According to r²SCAN, a ZrSi2/GaP(110) Schottky contact has an interfacial energy per unit area (γ_int) of 0.56 J/m2.
According to r²SCAN, a HfC/InP(100) Schottky contact has an interfacial energy per unit area (γ_int) of 0.66 J/m2.